{"compound": "Ni2AsSe", "space_group": "P-6m2", "method": "r²SCAN+rVV10", "mass per unit volume [g/cm³]": 7.75, "energy above the lowest-energy combination of other phases [meV atom⁻¹]": 62, "E_coh [eV/atom]": 4.17, "N(EF) [per eV per atom]": 0.63}
{"compound": "Sr₄Cu₂O₇", "space_group": "#14", "method": "AMSET without the carriers' screening of phonons (r²SCAN's bands fitted to HSE06's, with spin-orbit coupling)", "n-type carrier mobility at 900 K computed with AMSET [cm2/V·s]": 0.0, "AMSET-calculated power factor (PF) at 900 K, maximised over electron concentration [μW/(cm K²)]": 0.6, "AMSET-predicted Seebeck coefficient α at 900 K for 10¹⁹ cm⁻³ electron doping [μV K⁻¹]": -552, "peak n-type ZT at 900 K with an assumed lattice thermal conductivity": 0.05, "second-best-axis μn at 900 K computed with AMSET [cm2/V·s]": 0.0, "inverse electron lifetime due to polar phonons in the impurity-free crystal at 900 K [per ps]": 860.9}